Calculated properties

[r2SCAN+rVV10] α-cristobalite SiO2 (101) with silanol number α_OH = 4.9 nm⁻² (single silanols), surface O atom (bonded to Si, and to B of the adsorbate; 0.3 Å below the adsorbate-free surface's top heavy atom) beside the adsorbed product of the step O-H* + BBr3 → O-BBr2* + HBr, coverage 0.61 per nm² (remark: the product may have lower forms): bond length O-Si = 1.64 Å, bond length O-B (to the adsorbate) = 1.33 Å